According to r²SCAN, the (101̄1) surface plane of CuPt₂ [R3̄m] (slab thickness = 11.6 Å) has a work function of 5.54 eV.

At the PET-MAD-S 1.6 (machine-learned potential) level, LaScVAsO8 [I-4m2] shows a bulk elastic modulus of 124 GPa.

According to PBEsol, Ga₂Mn₂Si [P3̄m1] has a transverse wave speed c_T in a polycrystalline solid of 3.085 km/s and a Debye temperature from elastic wave velocities of 427.8 K.

According to HSE06, the (100) surface plane of Cu₃Pt₄W [I4/mmm] (slab thickness = 9.7 Å) has an electronic DOS in a window of about ±0.2 eV centered on the Fermi energy of 0.418 states/eV per atom.

At the v2-sregTM level, the (010) surface plane of Sn₄Al₂Sr₃ [C2/m] (slab thickness = 4.5 Å) shows a conduction band minimum below the vacuum level of 3.55 eV.

According to PBEsol, Zr2W2C3 [R-3m] has an electronic DOS in a window of about ±0.4 eV centered on the Fermi energy of 0.312 states/eV per atom.

At the HSE06 level, Sb on the Te site (SbTe) (site 3 of 4) in ordered Hg₀.₄Zn₀.₆Se₀.₂Te₀.₈ [Cm] (on 1 of 12 sublattice sites) shows a calculated largest E_g near the Fermi energy of 0.505 eV and a calculated energy separation between the highest filled and lowest empty states of 0.000 eV.

According to r²SCAN, Al on the Zn site (AlZn) (site 1 of 2) in Zn₃Ca₂ [Immm] (dopant: Al, 16.7%) has a lattice parameter along the a axis of 4.446 angstrom, a lattice parameter b of 5.385 angstrom, a cell parameter along the c axis of 9.449 angstrom, a mean dopant–neighbour distance over the 4 closest atoms of 2.629 angstrom and a change in average atomic volume of 0.958 %.